Calculated properties

According to HISS, substitutional Cu on the Ti site (CuTi) in anatase (titanium(IV) oxide) (M_tot = 5 μ_B at q = +2, M_tot = 4 μ_B at q = +1) (remark: the same atoms are lower as another defect) has a total mass-weighted distortion ΔQ (+2/+1) of 2.51 amu^½ Å and a ΔR_max between charge states +2 and +1 of 0.21 angstrom. According to RPBE, Mg guest atoms at the symmetric (11-22)[1-100] tilt boundary of hcp Ru (1.06 solutes per nm² of boundary) (remark: the same calculation in r2SCAN missed its lab check) has an impurity segregation energy at its preferred segregation site, relative to its preferred site in bulk ruthenium (negative if bound) of -0.46 eV. At the r2SCAN level, an added W atom in ZrB2 (zirconium boride) (space group P6/mmm) (kick-out configuration on an B site) shows a magnetic moment on the W atom of 0 Bohr magnetons, a defect relaxation volume of 32.7 Å^3 and a minimum W-B distance of 2.01 angstrom. According to G0W0@ωB97X-D3(BJ)//ωB97X-D3(BJ), gaseous RuClBr3 (name: tribromochlororuthenium) (remark: not checked against measurements) has an IE of occupied level 7, numbered from the top with degenerate levels merged of 13.3 eV, an IE of occupied level 8, numbered from the top with degenerate levels merged of 13.6 eV, an IE of occupied level 9, numbered from the top with degenerate levels merged of 14.1 eV, an IE of occupied level 10, numbered from the top with degenerate levels merged of 24.4 eV and an IE of occupied level 11, numbered from the top with degenerate levels merged of 25.2 eV. At the r2SCAN on r2SCAN+rVV10 geometries level, reacted GaMe3 (split into C2H6Ga (on Ge) and CH3 (on Si)) on pristine Si0.5Ge0.5(100) with buckled dimers in a p(2×2) arrangement (θ = 0.82 nm⁻²) (remark: one random arrangement of the alloy; other products may be lower) shows a ΔVL on adsorption with respect to the adsorbate-free substrate of -0.54 eV. At the HISS level, N on O's site with added H near the interface of amorphous HfO2 on amorphous InGa3Zn2O8 (0.6 Å into the amorphous InGa3Zn2O8 from interface 1) (remark: one site in one model; the passivant doesn't stay bonded at the defect; includes a wider rearrangement of the stack; an unsure charge correction; the same calculation in HSE06 missed its lab check) shows a thermodynamic transition level ε(+6/+5) relative to the valence band maximum of amorphous InGa3Zn2O8 of 2.43 eV. At the binary-encounter-Bethe (BEB) theory on G0W0 levels//ωB97X-D3(BJ) level, gaseous SiPhCl2 (name: dichloro(phenyl)silicon) (remark: not checked against measurements) shows an electron ionization (EI) cross-section peak energy of 69 eV. According to rev-vdW-DF2//r2SCAN+rVV10, the etch step *TaOF + *F → TaOF2(g) (the Ta is an adatom, and takes F from the terrace) on Ta(110) with a terrace F density of 3.3 per nm² (in-plane supercell area: 1.23 nm2) (remark: not checked against measurements; the open-shell product is less sure) has a desorption energy of the gaseous product from its lowest adsorbed form found of 4.37 eV.